LAK on r2SCAN geometries predicts that a Ga atom (bonded to 5 O; 3.00 Å from the defect) at interstitial H (charge -1; as a hydroxyl; nearest metals Ga at 2.5 Å, Ga at 2.5 Å, Ga at 2.6 Å, Ga at 2.6 Å and Ga at 3.0 Å) in a-InGaO (In:Ga = 1:5) (remark: such values missed their lab check; a learned potential made the glass; metals trap two of the electrons, and in HSE06 such forms are almost never as stable as charge +1) has a C_Q(⁷¹Ga) of 13.9 MHz.